Compound; System; Theory; Remark; E_seg relative to a substitutional site in bulk NiAl (negative if bound) [eV]
Si substituting for Al at the Σ5 (210)[001] symmetric tilt grain boundary in CsCl-type NiAl; substituting for Al 2.1 Å from the boundary plane, one solute atom per 0.73 nm²; DFT (r2SCAN); not checked against measurements; -0.28